According to r2SCAN, RhIrO4 (Cmmm) has a shear modulus μ of 107 GPa and a Young's modulus of elasticity of 284 GPa.
According to r2SCAN+rVV10, monoclinic Mg2Ge2As3P (#5) has a shear modulus μ of 30 GPa and a Young's modulus of elasticity of 78 GPa.